Calculated properties

[r2SCAN with hybrid band edges, after melting in r2SCAN] InGaAs2/amorphous Al2O3 interface (remark: this method failed its lab check): electron barrier = 2.981 eV, hole barrier = 3.748 eV
[r2SCAN with HSE06 band edges] Rh2Sn on 6H-SiC(0001) (remark: this method failed its lab check): electron barrier = 0.98 eV, hole barrier = 1.93 eV
[r2SCAN with HSE06 band edges] Hf on CdTe(110) (remark: this method failed a lab check: a barrier's change between two contacts on one III–V crystal; this method failed a lab check: a barrier's change between two nitrides or other such compounds on Si or Ge): electron barrier = -0.24 eV, hole barrier = 1.48 eV
[r2SCAN+rVV10 with HSE06 band edges] monoclinic AlNbO4(001) with a rhombohedral PtTe(0001) overlayer (remark: this method failed a lab check: a barrier's change between two metals on one substrate): electron barrier = 1.67 eV, hole barrier = 3.45 eV
[r2SCAN with HSE06 band edges] Ni3Si on InGaP2(001) (remark: this method failed its lab check): electron barrier = 0.93 eV, hole barrier = 0.80 eV
[r2SCAN] H as an interstitial at the interface of Au(001) on InP(001), 1.43×10¹⁴ per cm² (remark: an idealized interface; this method failed its lab check on Si and Ge): electron barrier = 0.29 eV, hole barrier = 0.74 eV
[r2SCAN+rVV10 with HSE06 band edges] Ag(001) deposited on B2O3(01−11): electron barrier = 2.69 eV
[r2SCAN with HSE06 band edges] NbO/GaN(10-10) stack (remark: this method failed its lab check): electron barrier = 0.91 eV, hole barrier = 2.24 eV
[r2SCAN with HSE06 band edges] WRh3 on Ge(110) (remark: this method failed its lab check): electron barrier = 0.67 eV, hole barrier = -0.02 eV
[HSE06] Si in place of Ge at the interface of TiGe2(010) on Ge(001), 1.24×10¹⁴ per cm² (remark: an idealized interface; the same calculation in r2SCAN failed its lab check): electron barrier = 0.58 eV, hole barrier = 0.17 eV
[r2SCAN+rVV10 with HSE06 band edges] Bi(0001) deposited on baddeleyite-structured HfO2(−111): electron barrier = 2.03 eV
[r2SCAN with HSE06 band edges] Ti5Si3/Ga2AsP(001) stack (remark: this method failed a lab check: a barrier's change between two contacts on one III–V crystal; this method failed a lab check: a barrier's change between two nitrides or other such compounds on Si or Ge): electron barrier = 0.96 eV, hole barrier = 0.85 eV
[r2SCAN with HSE06 band edges] Mo3Ge on Si(110): electron barrier = 0.53 eV, hole barrier = 0.58 eV
[r2SCAN+rVV10 with HSE06 band edges] Ni(111) deposited on TeO2(101): electron barrier = 1.64 eV
[r2SCAN+rVV10 with HSE06 band edges] monolayer WSSe (S side down) supported on Pd(110) (remark: this method failed a lab check: a barrier's change between two contacts, against spectra): electron barrier = 0.892 eV, hole barrier = 1.038 eV
[r2SCAN+rVV10 with HSE06 band edges] P6/mmm NbB2(11-20) on C2/m HgCdO2(100) (remark: this method failed a lab check: a barrier's change between two metals on one substrate): electron barrier = 0.12 eV, hole barrier = 1.73 eV
[r2SCAN+rVV10 with HSE06 band edges] rhombohedral YI3(0001) with a rhombohedral As(0001) overlayer (remark: this method failed a lab check: a barrier's change between two metals on one substrate): electron barrier = 0.98 eV, hole barrier = 2.40 eV
[r2SCAN+rVV10 with HSE06 band edges] Cu(111) deposited on LaAlO3(10−10): electron barrier = 1.72 eV
[r2SCAN+rVV10 with HSE06 band edges] orthorhombic RuSb2(010) with a CaF2-type NiSi2(111) overlayer (remark: this method failed a lab check: a barrier's change between two metals on one substrate): electron barrier = -0.08 eV, hole barrier = 0.60 eV
[r2SCAN with HSE06 band edges] VCoSi on GaSb(110) (remark: this method failed its lab check): electron barrier = 0.30 eV, hole barrier = 0.24 eV
[r2SCAN with HSE06 band edges] PtSn/c-BN(110) stack (remark: this method failed its lab check): electron barrier = 2.60 eV, hole barrier = 3.19 eV
[r2SCAN with HSE06 band edges] RhTe/Si(100) stack (remark: this method failed its lab check): electron barrier = 0.60 eV, hole barrier = 0.52 eV
[r2SCAN+rVV10 with HSE06 band edges] Ca(001) deposited on AlN(10−10): electron barrier = 2.12 eV
[r2SCAN with HSE06 band edges] YIr2 on Si(001) (remark: this method failed its lab check): electron barrier = 0.73 eV, hole barrier = 0.39 eV